Calculated properties

Compound	Space group	System	experimental value	Method	Remark	Result
TiGaSi	Cmcm	at 3 GPa	-	PET-OMat-S (machine-learned potential)	-	volume per atom 14.8 Å^3/atom
Ag2Ni5	No. 139	-	-	MACE-MPA-0 (machine-learned potential)	without LO-TO splitting	highest optical phonon frequency at Γ 247 cm^-1
LaYSe3	No. 62	-	-	DFT-r2SCAN	-	calculated density 5.403 g/cc; mean nearest-neighbor separation 2.852 Å; a-axis lattice constant 7.763 Å; b 10.46 Å; cell parameter along the c axis 7.035 Å; average Y-site bond length (6 nearest neighbors) 2.826 Å
calcium nitride (Ca3N2)	No. 194	-	Ca3N2 (α, anti-bixbyite, Ia-3): band gap 1.55 eV	DFT-HSE06	-	theoretical lowest direct bandgap 2.347 eV